Simulation summary

- SiCl2CH3* → CH3* + SiCl2* on Si-terminated NbSi2(10-12): rev-vdW-DF2 (remark: this method missed its lab check) activation barrier from the adsorbed reactant 0.95 eV
- Al(CH3)2Cl* → Al(CH3)Cl* + CH3* on Mo(321): r2SCAN+rVV10//rev-vdW-DF2 (remark: the same calculation in rev-vdW-DF2 missed its lab check; a lower path, on which other bonds change too, may exist; it probably has a faster way to split; further bonds break past the saddle) activation barrier from the adsorbed reactant 0.29 eV, energy of the transition state relative to the gas-phase reactant -2.84 eV
- decomposition SiHCH3* → SiCH3* + H* over Ni-terminated δ-Ni2Si(100), indexed with b < a < c: r2SCAN+rVV10//rev-vdW-DF2 (remark: the same calculation in rev-vdW-DF2 missed its lab check) activation barrier from the adsorbed reactant 0.33 eV
- CCHC(C)CH(C)O* → CCHC(C)CHC* + O* on Ru(10-11): optB88-vdW//rev-vdW-DF2 (remark: the same calculation in rev-vdW-DF2 missed its lab check) activation barrier from the adsorbed reactant 0.22 eV
- reaction CCHCHCHC* → CHCHCHC* + C* on Ni/Si-terminated NiSi(010) (axes b < a < c): rev-vdW-DF2 (remark: this method missed its lab check; the surface itself rearranges) activation barrier from the adsorbed reactant 1.56 eV
- Rh(CH2CHCH)(CO)2* → Rh(CO)2* + CH2CHCH* on Si-terminated RhSi(011) (MnP type, lattice parameters b < a < c): optB88-vdW//rev-vdW-DF2 (remark: the same calculation in rev-vdW-DF2 missed its lab check) activation barrier from the adsorbed reactant 0.00 eV
- reaction Ta((CH3)3CN)(N(CH3)2)(NH3)* → Ta((CH3)3CN)(NH3)* + N(CH3)2* on N-terminated ε-TaN(10-11): RPBE//rev-vdW-DF2 activation barrier from the adsorbed reactant 0.68 eV
- CH3NC(CH3)NCH* dissociation to CH3NC(CH3)N* + CH* over the Ru/Si-terminated CsCl-type RuSi(110) slab: r2SCAN+rVV10//rev-vdW-DF2 (remark: the same calculation in rev-vdW-DF2 missed its lab check) activation barrier from the adsorbed reactant 0.93 eV
- TiNF* → TiF* + N* on TiN(100) (N/Ti-terminated): RPBE//rev-vdW-DF2 activation barrier from the adsorbed reactant 3.17 eV
- dissociation of adsorbed SiH into adsorbed H and Si on Rh(111) with 7.9 preadsorbed CO per nm², 1.01 nm² cell: RPBE//rev-vdW-DF2 (remark: the barrier may be too high, as the path starts above the reactants' lowest state) activation barrier from the adsorbed reactant 0.68 eV, reverse activation barrier from the separately adsorbed products 0.40 eV
- SiCH3* → CH3* + Si* on Cu(111): rev-vdW-DF2 (remark: this method missed its lab check) activation barrier from the adsorbed reactant 1.53 eV
- surface reaction cyclo[CH2CH2CHCHCH](ads) → CpH(ads) + H(ads) on Al/Ni-terminated NiAl(110): rev-vdW-DF2 (remark: this method missed its lab check) activation barrier from the adsorbed reactant 0.64 eV
- *CH2NH2 → *CHNH2 + *H on Al3Ta(110) (Al-terminated): RPBE//rev-vdW-DF2 activation barrier from the adsorbed reactant 1.77 eV
- the reaction C2H5* → CH3CH* + H* on Si-terminated tetragonal MoSi2(112): optB88-vdW//rev-vdW-DF2 (remark: the same calculation in rev-vdW-DF2 missed its lab check; the barrier may be too low, as DFT didn't follow the whole path) activation barrier from the adsorbed reactant 1.54 eV
- the reaction SiCl4* → SiCl3* + Cl* on Si-terminated C54-TiSi2(111): RPBE//rev-vdW-DF2 (remark: the reactant is unbound in this method, so this means little) activation barrier from the adsorbed reactant 0.91 eV
- reaction dmap* → CH3N(CH3)CH2C(CH3)O* + H* on Al-terminated θ-CuAl2(001), dmap: 1-dimethylamino-2-propoxide: optB88-vdW//rev-vdW-DF2 (remark: the same calculation in rev-vdW-DF2 missed its lab check; the saddle has no imaginary mode on a rigid slab) activation barrier from the adsorbed reactant 1.78 eV
- the reaction Co(Me-amd)2* → Co(CH3NC(CH3)NCH2)(Me-amd)* + H* on Co/Si-terminated CoSi(100) precovered with 6.4 Cl per nm², 1.56 nm² cell, Me-amd: N,N'-dimethylacetamidinate: r2SCAN+rVV10//rev-vdW-DF2 (remark: the same calculation in rev-vdW-DF2 missed its lab check on clean surfaces' barriers; the energy of spin polarization is rev-vdW-DF2's; the slab's lower magnetic state isn't used; may be bound too weakly, as this method favours another spin) activation barrier from the adsorbed reactant 1.15 eV, energy of the transition state relative to the gas-phase reactant -1.48 eV
- reaction Ti(N(CH3)2)2(C2H5)Cl* → Ti(N(CH3)2)2(C2H4)Cl* + H* on Al-terminated γ-TiAl(110): rev-vdW-DF2 (remark: this method missed its lab check; further bonds break past the saddle) activation barrier from the adsorbed reactant 0.58 eV
- the reaction Rh(PF3)4* → Rh(PF3)3* + PF3* on Al/Rh-terminated RhAl(110): r2SCAN+rVV10//rev-vdW-DF2 (remark: the same calculation in rev-vdW-DF2 missed its lab check; the saddle has no imaginary mode on a rigid slab; the top lies below the separated reactants or products) activation barrier from the adsorbed reactant -0.01 eV
- *SiH2F → *SiH2 + *F on Mo5Si3(110) (Si-terminated): rev-vdW-DF2 (remark: this method missed its lab check) activation barrier from the adsorbed reactant 1.14 eV
- reaction Ni(dmap)2* → Ni(CH3N(CH3)CH2C(CH3)O)(dmap)* + H* on Si-terminated NiSi2(111), dmap: 1-dimethylamino-2-propoxide: optB88-vdW//rev-vdW-DF2 (remark: the same calculation in rev-vdW-DF2 missed its lab check; only an estimate, as no saddle converged) activation barrier from the adsorbed reactant 0.57 eV, energy of the transition state relative to the gas-phase reactant -1.12 eV
- C2H6* → C2H5* + H* on the Mo/N-terminated β-Mo2N(001) surface: r2SCAN+rVV10//rev-vdW-DF2 (remark: the same calculation in rev-vdW-DF2 missed its lab check) activation barrier from the adsorbed reactant 0.71 eV, energy of the transition state relative to the gas-phase reactant 0.28 eV
- SiH2OC(CH3)(CHC(CH3)(O))(a) fragmentation to acac(a) + SiH2(a) on (011)-oriented PtSi with a terminating layer of Si (axes chosen so that b < a < c), acac: acetylacetonate: optB88-vdW//rev-vdW-DF2 (remark: the same calculation in rev-vdW-DF2 missed its lab check; a much lower path may exist) activation barrier from the adsorbed reactant 1.23 eV
- reaction AlH(N(CH3)3)* → Al(N(CH3)3)* + H* on Al-terminated RuAl(100): RPBE//rev-vdW-DF2 activation barrier from the adsorbed reactant 0.70 eV